{"compound": "tetragonal Hf1 Mg1 Sb1", "space_group": "P4/nmm, no. 129", "method": "r²SCAN+SOC", "formation energy [eV per atom]": -0.51}
{"compound": "tetragonal Ga2 Nb1 Ta2", "space_group": "P4/mbm, no. 127", "method": "LDA", "remark": "doubtful: it includes the strain energy of another functional's geometry", "formation energy [eV per atom]": -0.30}
{"compound": "ZrAg2In", "space_group": "Fm-3m", "method": "rev-vdW-DF2", "remark": "doubtful: it includes the strain energy of another functional's geometry", "formation energy [eV per atom]": -0.14}
{"compound": "orthorhombic ordered ScCu₂Al₀.₅Ga₂.₅", "space_group": "Cmmm, no. 65", "method": "mBEEF", "remark": "doubtful: it includes the strain energy of another functional's geometry", "formation energy [eV per atom]": -0.39}
{"compound": "NiPtBi3", "space_group": "P21/m", "method": "MACE-MPA-0 (machine-learned potential)", "formation energy [eV per atom]": -0.14}
{"compound": "orthorhombic ordered Sn₀.₇₅Ge₀.₂₅Se", "space_group": "Cmc2₁, no. 36", "method": "LDA", "remark": "doubtful: it includes the strain energy of another functional's geometry", "formation energy [eV per atom]": -0.36}
{"compound": "rhombohedral Be1 K4 P2", "space_group": "R-3m, no. 166", "method": "PBEsol", "formation energy [eV per atom]": -0.37}
{"compound": "orthorhombic Ca1 Cu1 N1 Sr1", "space_group": "Cmcm, no. 63", "method": "vdW-DF3-opt1", "formation energy [eV per atom]": -0.59}
{"compound": "rhombohedral Mg1 Ni1 O3", "space_group": "R-3, no. 148", "method": "r²SCAN+rVV10", "formation energy [eV per atom]": -1.80}
{"compound": "orthorhombic Ba1 Cd1 S2", "space_group": "Pnma, no. 62", "method": "PET-OMat-S+D3(BJ) (machine-learned potential)", "formation energy [eV per atom]": -1.47}
{"compound": "monoclinic ordered Ta₀.₂₅Nb₀.₇₅Mo", "space_group": "P2/m, no. 10", "method": "LDA", "formation energy [eV per atom]": -0.10}
{"compound": "monoclinic Hf2 Te6 Ti1", "space_group": "C2/m, no. 12", "method": "r2SCAN", "remark": "doubtful: it includes the strain energy of another functional's geometry", "formation energy [eV per atom]": -0.92}
{"compound": "ZnGePAs", "space_group": "Cc", "method": "HSE06", "formation energy [eV per atom]": -0.26}
{"compound": "monoclinic Cu6 Ni5", "space_group": "C2/m, no. 12", "method": "SevenNet-0 (machine-learned potential)", "formation energy [eV per atom]": 0.01}
{"compound": "tetragonal Ir8 Mo1", "space_group": "I4/mmm, no. 139", "method": "r2SCAN", "formation energy [eV per atom]": -0.15}
{"compound": "Co6Fe3AlIn2", "space_group": "Immm", "method": "MACE-MPA-0 (machine-learned potential)", "formation energy [eV per atom]": -0.06}